1. C11H9N5S (P-1): r²SCAN+rVV10 elastic stiffness C11 18.2 GPa, elastic stiffness C12 4.4 GPa, elastic stiffness C13 3.7 GPa, elastic stiffness C22 26.5 GPa, elastic stiffness C23 25.7 GPa, elastic stiffness C33 59.5 GPa
2. Er(OH)3 (P63/m): r2SCAN elastic stiffness C11 124 GPa, elastic stiffness C12 51.3 GPa, elastic stiffness C13 70.0 GPa, elastic stiffness C33 197 GPa, elastic stiffness C44 36.9 GPa
3. C10H8N6 (P21): r²SCAN+rVV10 elastic stiffness C46 0.4 GPa
4. FeCoB (iron cobalt boride) (Fmmm): r2SCAN elastic stiffness C11 416 GPa, elastic stiffness C12 177 GPa, elastic stiffness C13 171 GPa, elastic stiffness C22 491 GPa, elastic stiffness C23 147 GPa, elastic stiffness C33 478 GPa
5. CrNb2O6 (C2/c): r²SCAN+U elastic stiffness C11 192 GPa, elastic stiffness C12 54.2 GPa, elastic stiffness C13 108 GPa, elastic stiffness C22 146 GPa, elastic stiffness C23 83.7 GPa, elastic stiffness C33 257 GPa
6. Y2Au4Zn3In (P-4m2): r2SCAN (remark: elastically unstable) elastic stiffness C11 81.3 GPa, elastic stiffness C12 118 GPa, elastic stiffness C13 98.0 GPa, elastic stiffness C33 142 GPa, elastic stiffness C44 32.7 GPa, elastic stiffness C66 35.0 GPa
7. Sr5CaAs4 (strontium calcium arsenide) (Immm): r²SCAN+rVV10 elastic stiffness C44 8.6 GPa, elastic stiffness C55 12.3 GPa, elastic stiffness C66 21.7 GPa
8. Ho2O2(CN2) (P-3m1): r2SCAN elastic stiffness C11 203 GPa, elastic stiffness C12 100 GPa, elastic stiffness C13 93.9 GPa, elastic stiffness C33 261 GPa, elastic stiffness C44 9.2 GPa, elastic stiffness C14 -3.5 GPa